First-principles data

Calculations on CuSrCl4 (No. 140) with PBEsol (remark: not the ground state) yield an isotropic shear modulus μ (Hill approximation) of 10.33 GPa, a VRH-averaged elastic modulus E of 28.47 GPa, an elastic stiffness coefficient c11 of 54.29 GPa, an elastic stiffness coefficient c12 of 28.63 GPa, an elastic stiffness coefficient c13 of 29.06 GPa and an elastic stiffness coefficient c33 of 68.97 GPa.

Calculations on AlZnMg (No. 107) with PET-MAD-S 1.6 (machine-learned potential) yield an isotropic shear modulus μ (Hill approximation) of 28.20 GPa, a VRH-averaged elastic modulus E of 72.88 GPa, an elastic stiffness coefficient c11 of 98.86 GPa, an elastic stiffness coefficient c12 of 36.60 GPa, an elastic stiffness coefficient c13 of 37.12 GPa and an elastic stiffness coefficient c33 of 106.8 GPa.

Calculations on Zn2PdTa3 (No. 123) with PET-OMat-S (machine-learned potential) yield an isotropic shear modulus μ (Hill approximation) of 72.64 GPa, a VRH-averaged elastic modulus E of 190.1 GPa, an elastic stiffness coefficient c11 of 278.6 GPa, an elastic stiffness coefficient c12 of 105.0 GPa, an elastic stiffness coefficient c13 of 123.8 GPa and an elastic stiffness coefficient c33 of 231.4 GPa.

Calculations on Pb2CGe (No. 115) with PET-OMat-S (machine-learned potential) yield an isotropic shear modulus μ (Hill approximation) of 20.47 GPa, a VRH-averaged elastic modulus E of 54.25 GPa, an elastic stiffness coefficient c11 of 72.83 GPa, an elastic stiffness coefficient c12 of 38.01 GPa, an elastic stiffness coefficient c13 of 43.78 GPa and an elastic stiffness coefficient c33 of 69.19 GPa.

With PBEsol, we obtain for SnSrTl2Te4 (No. 121) an isotropic shear modulus μ (Hill approximation) of 6.34 GPa, a VRH-averaged elastic modulus E of 17.50 GPa, an elastic stiffness coefficient c11 of 36.87 GPa, an elastic stiffness coefficient c12 of 14.74 GPa, an elastic stiffness coefficient c13 of 16.95 GPa and an elastic stiffness coefficient c33 of 50.38 GPa.

Calculations on Ca3Sr3As4P2 (P-62m) with MACE-MPA-0 (machine-learned potential) yield an isotropic shear modulus μ (Hill approximation) of 26.60 GPa, a VRH-averaged elastic modulus E of 66.60 GPa, an elastic stiffness coefficient c11 of 83.84 GPa, an elastic stiffness coefficient c12 of 36.34 GPa, an elastic stiffness coefficient c13 of 19.89 GPa and an elastic stiffness coefficient c33 of 84.18 GPa.

With PBEsol, we obtain for Li7O2I3 (No. 139) an isotropic shear modulus μ (Hill approximation) of 19.92 GPa, a VRH-averaged elastic modulus E of 47.86 GPa, an elastic stiffness coefficient c11 of 64.75 GPa, an elastic stiffness coefficient c12 of 22.70 GPa and an elastic stiffness coefficient c13 of 16.30 GPa.

Calculations on SnZnMn (No. 129) with SevenNet-0 (machine-learned potential) (remark: not the ground state) yield an isotropic shear modulus μ (Hill approximation) of 26.65 GPa, a VRH-averaged elastic modulus E of 69.57 GPa, an elastic stiffness coefficient c11 of 87.01 GPa, an elastic stiffness coefficient c12 of 30.06 GPa, an elastic stiffness coefficient c13 of 47.45 GPa and an elastic stiffness coefficient c33 of 132.2 GPa.

With PET-OMat-S (machine-learned potential), we obtain for Nb3Al3Si2C4 (P-3m1) an isotropic shear modulus μ (Hill approximation) of 65.36 GPa, a VRH-averaged elastic modulus E of 173.8 GPa, an elastic stiffness coefficient c11 of 308.2 GPa, an elastic stiffness coefficient c12 of 108.3 GPa, an elastic stiffness coefficient c13 of 107.2 GPa and an elastic stiffness coefficient c33 of 267.8 GPa.

With PET-OMAD-S (machine-learned potential), we obtain for La2PSe (No. 166) an isotropic shear modulus μ (Hill approximation) of 30.72 GPa, a VRH-averaged elastic modulus E of 80.09 GPa, an elastic stiffness coefficient c11 of 104.1 GPa, an elastic stiffness coefficient c12 of 43.91 GPa, an elastic stiffness coefficient c13 of 54.11 GPa and an elastic stiffness coefficient c33 of 99.12 GPa.

With PET-MAD-S 1.6+D3(BJ) (machine-learned potential), we obtain for Lu3Se2SF3 (No. 155) an isotropic shear modulus μ (Hill approximation) of 51.74 GPa, a VRH-averaged elastic modulus E of 133.6 GPa, an elastic stiffness coefficient c11 of 203.9 GPa, an elastic stiffness coefficient c12 of 118.5 GPa, an elastic stiffness coefficient c13 of 40.30 GPa and an elastic stiffness coefficient c33 of 174.3 GPa.

With PET-OMAD-S (machine-learned potential), we obtain for TaTiN2 (Pmc21) an isotropic shear modulus μ (Hill approximation) of 52.35 GPa, a VRH-averaged elastic modulus E of 145.5 GPa, a Hill-averaged Poisson ratio of 0.390, a polycrystalline longitudinal elastic wave velocity vl of 5.794 km/s, an aggregate shear-wave velocity VS of 2.465 km/s and an elastic-constant Debye temperature TD of 358.6 K.

Calculations on ScSb2S4Br (No. 12) with PET-MAD-S 1.6 (machine-learned potential) yield an isotropic shear modulus μ (Hill approximation) of 20.43 GPa, a VRH-averaged elastic modulus E of 50.72 GPa, a Hill-averaged Poisson ratio of 0.241, a polycrystalline longitudinal elastic wave velocity vl of 3.759 km/s, an aggregate shear-wave velocity VS of 2.196 km/s and an elastic-constant Debye temperature TD of 250.2 K.

With MACE-MPA-0 (machine-learned potential), we obtain for CdBeSe2 (No. 33) an isotropic shear modulus μ (Hill approximation) of 26.29 GPa, a VRH-averaged elastic modulus E of 68.30 GPa, a largest normal-mode wavenumber at the simulation cell's Brillouin-zone center of 484.5 cm-1, a Hill-averaged Poisson ratio of 0.299, a polycrystalline longitudinal elastic wave velocity vl of 4.258 km/s and an aggregate shear-wave velocity VS of 2.281 km/s.

With PET-MAD-S 1.6 (machine-learned potential), we obtain for In4CuAu (No. 123) an isotropic shear modulus μ (Hill approximation) of 21.23 GPa, a VRH-averaged elastic modulus E of 57.24 GPa, an elastic stiffness coefficient c11 of 91.40 GPa, an elastic stiffness coefficient c12 of 45.59 GPa, an elastic stiffness coefficient c13 of 50.87 GPa and an elastic stiffness coefficient c33 of 86.82 GPa.

With MACE-MPA-0 (machine-learned potential), we obtain for Pd2NiNb3Ti6 (No. 65) an isotropic shear modulus μ (Hill approximation) of 36.22 GPa, a VRH-averaged elastic modulus E of 100.0 GPa, a largest normal-mode wavenumber at the simulation cell's Brillouin-zone center of 242.4 cm-1, a mixing energy relative to Ti2NbPd and Ti2NbNi in the P4/mmm structure of 6.756 meV/atom, a Hill-averaged Poisson ratio of 0.381 and a polycrystalline longitudinal elastic wave velocity vl of 5.155 km/s.

Calculations on AlW2RuN4 (No. 156) with PET-OMat-S (machine-learned potential) yield an isotropic shear modulus μ (Hill approximation) of 57.12 GPa, a VRH-averaged elastic modulus E of 158.2 GPa, an elastic stiffness coefficient c11 of 265.6 GPa, an elastic stiffness coefficient c12 of 159.5 GPa, an elastic stiffness coefficient c13 of 235.3 GPa and an elastic stiffness coefficient c33 of 454.0 GPa.

With MACE-MPA-0 (machine-learned potential), we obtain for Au2GeS3 (No. 9) an isotropic shear modulus μ (Hill approximation) of 8.48 GPa, a VRH-averaged elastic modulus E of 22.54 GPa, a Hill-averaged Poisson ratio of 0.329, a polycrystalline longitudinal elastic wave velocity vl of 2.283 km/s, an aggregate shear-wave velocity VS of 1.153 km/s and an elastic-constant Debye temperature TD of 132.7 K.

Calculations on Sr2GeI6 (No. 166) with PET-OMAD-S+D3(BJ) (machine-learned potential) yield an isotropic shear modulus μ (Hill approximation) of 8.11 GPa, a VRH-averaged elastic modulus E of 21.01 GPa, an elastic stiffness coefficient c11 of 29.04 GPa, an elastic stiffness coefficient c12 of 10.90 GPa, an elastic stiffness coefficient c13 of 11.83 GPa and an elastic stiffness coefficient c33 of 26.40 GPa.

Calculations on Ta5Ru (Cmmm) with PET-OMat-S (machine-learned potential) yield an isotropic shear modulus μ (Hill approximation) of 59.95 GPa, a VRH-averaged elastic modulus E of 164.2 GPa, a Hill-averaged Poisson ratio of 0.369, a polycrystalline longitudinal elastic wave velocity vl of 4.250 km/s, an aggregate shear-wave velocity VS of 1.936 km/s and an elastic-constant Debye temperature TD of 250.7 K.

Calculations on BiSb3S4Te2 (No. 6) with rVV10 yield an isotropic shear modulus μ (Hill approximation) of 17.73 GPa, a VRH-averaged elastic modulus E of 44.78 GPa, a largest normal-mode wavenumber at the simulation cell's Brillouin-zone center of 251.6 cm-1 and a Hill-averaged Poisson ratio of 0.263.

Calculations on BaSrGa2Al2 (P4mm) with SevenNet-0 (machine-learned potential) yield an isotropic shear modulus μ (Hill approximation) of 10.54 GPa, a VRH-averaged elastic modulus E of 28.22 GPa, an elastic stiffness coefficient c11 of 49.00 GPa, an elastic stiffness coefficient c12 of 24.04 GPa, an elastic stiffness coefficient c13 of 21.76 GPa and an elastic stiffness coefficient c33 of 34.38 GPa.

With SevenNet-l3i5 (machine-learned potential), we obtain for Cu3HgS3Te (No. 160) an isotropic shear modulus μ (Hill approximation) of 7.24 GPa, a VRH-averaged elastic modulus E of 20.99 GPa, an elastic stiffness coefficient c11 of 84.66 GPa, an elastic stiffness coefficient c12 of 61.32 GPa, an elastic stiffness coefficient c13 of 58.93 GPa and an elastic stiffness coefficient c33 of 105.7 GPa.

With PET-OMAD-S+D3(BJ) (machine-learned potential), we obtain for CsKS (P4/nmm) an isotropic shear modulus μ (Hill approximation) of 8.70 GPa, a VRH-averaged elastic modulus E of 22.91 GPa, an elastic stiffness coefficient c11 of 32.07 GPa, an elastic stiffness coefficient c12 of 10.57 GPa, an elastic stiffness coefficient c13 of 17.11 GPa and an elastic stiffness coefficient c33 of 35.04 GPa.

With PET-OMat-S (machine-learned potential), we obtain for CuAgLaCa (No. 216) an isotropic shear modulus μ (Hill approximation) of 21.47 GPa, a VRH-averaged elastic modulus E of 55.92 GPa, an elastic stiffness coefficient c11 of 70.96 GPa, an elastic stiffness coefficient c12 of 35.34 GPa, an elastic stiffness coefficient c44 of 24.31 GPa and a Hill-averaged Poisson ratio of 0.303.

Calculations on Ga2PtRu (No. 123) with PET-MAD-S 1.6 (machine-learned potential) yield an isotropic shear modulus μ (Hill approximation) of 83.20 GPa, a VRH-averaged elastic modulus E of 219.2 GPa, an elastic stiffness coefficient c11 of 303.4 GPa, an elastic stiffness coefficient c12 of 143.2 GPa, an elastic stiffness coefficient c13 of 154.1 GPa and an elastic stiffness coefficient c33 of 291.7 GPa.

With PET-OMat-S (machine-learned potential), we obtain for ZnAgAu2 (No. 123) an isotropic shear modulus μ (Hill approximation) of 22.80 GPa, a VRH-averaged elastic modulus E of 64.02 GPa, an elastic stiffness coefficient c11 of 130.2 GPa, an elastic stiffness coefficient c12 of 101.2 GPa, an elastic stiffness coefficient c13 of 103.3 GPa and an elastic stiffness coefficient c33 of 121.7 GPa.

With PET-OMat-S+D3(BJ) (machine-learned potential), we obtain for InNaCs2I4 (No. 10) an isotropic shear modulus μ (Hill approximation) of 5.22 GPa, a VRH-averaged elastic modulus E of 13.81 GPa, a Hill-averaged Poisson ratio of 0.322, a polycrystalline longitudinal elastic wave velocity vl of 2.202 km/s, an aggregate shear-wave velocity VS of 1.127 km/s and an elastic-constant Debye temperature TD of 104.9 K.

Calculations on AlB4As5 (R3m) with PET-OMat-S (machine-learned potential) yield an isotropic shear modulus μ (Hill approximation) of 78.91 GPa, a VRH-averaged elastic modulus E of 188.9 GPa, an elastic stiffness coefficient c11 of 203.1 GPa, an elastic stiffness coefficient c12 of 34.45 GPa, an elastic stiffness coefficient c13 of 53.25 GPa and an elastic stiffness coefficient c33 of 257.9 GPa.

Calculations on CoPS (No. 31) with PET-OMat-S (machine-learned potential) yield an isotropic shear modulus μ (Hill approximation) of 104.2 GPa, a VRH-averaged elastic modulus E of 252.2 GPa, a Hill-averaged Poisson ratio of 0.210, a polycrystalline longitudinal elastic wave velocity vl of 7.558 km/s, an aggregate shear-wave velocity VS of 4.581 km/s and an elastic-constant Debye temperature TD of 631.6 K.

With PET-OMat-S+D3(BJ) (machine-learned potential), we obtain for K2GeH6 (No. 164) an isotropic shear modulus μ (Hill approximation) of 15.79 GPa, a VRH-averaged elastic modulus E of 38.05 GPa, an elastic stiffness coefficient c11 of 49.57 GPa, an elastic stiffness coefficient c12 of 10.69 GPa, an elastic stiffness coefficient c13 of 9.36 GPa and an elastic stiffness coefficient c33 of 37.49 GPa.

With MACE-MPA-0 (machine-learned potential), we obtain for TlSrKCl6 (No. 149) an isotropic shear modulus μ (Hill approximation) of 6.64 GPa, a VRH-averaged elastic modulus E of 17.67 GPa, an elastic stiffness coefficient c11 of 28.28 GPa, an elastic stiffness coefficient c12 of 14.92 GPa, an elastic stiffness coefficient c13 of 11.26 GPa and an elastic stiffness coefficient c33 of 25.25 GPa.